Calculated properties

We ran r2SCAN meta-GGA on Na3IrB in P4/nmm, no. 129 and found that its mean ε2 of the transitions between bands from 800 to 2500 nm is 9.9, its mean absorption of a small sphere in water from 700 to 1350 nm is 10.5 μm² per μm³ and its mean absorption of a small sphere in water from 400 to 700 nm is 68.9 μm² per μm³. When MgZrNi4 in F-43m, no. 216 is calculated with r2SCAN meta-GGA, the mean ε2 of the transitions between bands from 800 to 2500 nm is 61.2, the mean absorption of a small sphere in water from 700 to 1350 nm is 3.9 μm² per μm³ and the mean absorption of a small sphere in water from 400 to 700 nm is 15.7 μm² per μm³. When Sr5Sm2Rh in R-3m is calculated with r2SCAN meta-GGA, the mean ε2 of the transitions between bands from 800 to 2500 nm is 27.3, the mean absorption of a small sphere in water from 700 to 1350 nm is 8.7 μm² per μm³ and the mean absorption of a small sphere in water from 400 to 700 nm is 38.2 μm² per μm³. When LuMgAu2Sn2 in P-4m2, no. 115 is calculated with r2SCAN meta-GGA, the mean ε2 of the transitions between bands from 800 to 2500 nm is 12.8, the mean absorption of a small sphere in water from 700 to 1350 nm is 8.6 μm² per μm³ and the mean absorption of a small sphere in water from 400 to 700 nm is 10.0 μm² per μm³.